First-principles data

r2SCAN+rVV10 predicts that a Mg adatom on Ag(111) has a d_min(adatom–Ag) at the lowest-energy adsorption site of 2.71 Å, an adatom z coordinate at its ground-state site, with the clean surface's topmost atom at z = 0 of 2.08 Å, a Bader charge at the most stable site of 0.98 e, an absolute value of the Hirshfeld-projected spin moment on the adatom, most stable site of 0.00 μ_B and a ΔE_hcp-fcc of 0.003 eV.